Calculated properties

r2SCAN on r2SCAN+rVV10 geometries gives reacted Si2H6 (split into H5Si2 (on O) and H (on Si)) on surface of dried amorphous SiO2, with exposed Si atoms under strain and 1.4 free OH per square nanometre (0.69 nm⁻² coverage) (remark: one small patch, and a learned potential made the glass; the surface is metastable, as it has a lower form; other products may be lower) a vacuum-level shift upon adsorption (vs. the adsorbate-free surface) of -0.17 eV.
r2SCAN on r2SCAN+rVV10 geometries gives reacted SiF2 (split into Si (on O) and 2 × F (on Al)) on Al2O3(0001) (α phase, clean surface) (0.73 nm⁻² coverage) (remark: other products may be lower) a vacuum-level shift upon adsorption (vs. the adsorbate-free surface) of 1.50 eV.
r2SCAN on r2SCAN+rVV10 geometries gives reacted ClF3 (split into ClF (with no bond to the surface) and 2 × F (on Hf)) on amorphous HfO2 with 6.7 OH per nm² (coverage 0.84 per nm²) (remark: one small patch, and a learned potential made the glass; other products may be lower) a vacuum-level shift upon adsorption (vs. the adsorbate-free surface) of 0.84 eV.
r2SCAN on r2SCAN+rVV10 geometries predicts that reacted SiHCl3 (split into Cl2H2OSi (with OH from the slab, with no bond to the surface) and Cl (on Si)) on OH- and H-passivated Si(100)-2×1 (one of each per dimer, OH lining one side of the row and H the other) (0.85 nm⁻² coverage) (remark: other products may be lower) has a vacuum-level shift upon adsorption (vs. the adsorbate-free surface) of 0.52 eV.
r2SCAN on r2SCAN+rVV10 geometries gives adsorbed atomic S on (0001) surface of β-Si3N4 with NH2 and NH coverages of 6.0 and 6.0 nm⁻² (0.67 nm⁻² coverage) (remark: at best metastable, as a reacted form is lower) a vacuum-level shift upon adsorption (vs. the adsorbate-free surface) of 0.88 eV.